First-principles data

[rev-vdW-DF2] elementary step H2* → 2H* on Ir(111) with a N precoverage of 5.8 × 10¹⁴ atoms/cm², cell cross-section 1.03 nm^2 (remark: the saddle is mainly another motion than the bond's breaking): H-H distance in the transition state (breaking bond) = 0.76 Å, magnitude of the transition state's imaginary frequency (rigid slab) = 175 cm-1, net Bader charge on the adsorbate in the transition state = 0.02 e, zero-point correction to the forward barrier = 0.01 eV